evGW@r2SCAN gives Sr2CaPbTe4 [P2/m] a computed lowest direct bandgap of 3.254 eV.